Computed values

[r2SCAN] amorphous InGaZnO4 of low density (5.53 g/cm³), O atom (neighbours Zn at 1.85 Å (which has 3 O), Ga at 1.91 Å (4 O), In at 2.21 Å (6 O), In at 2.41 Å (6 O); 2.69 Å from the defect) at interstitial H (charge 0; as H on metal; nearest metals Zn at 1.8 Å, Zn at 1.8 Å, Zn at 2.8 Å, Ga at 3.1 Å and Ga at 3.1 Å) (remark: a learned potential made the glass; the structure isn't a minimum in HSE06; this form is never the stable one in HSE06): local s spin magnetization inside the PAW sphere = 0.002 electrons, on-site p spin magnetisation within the PAW radius = 0.055 electrons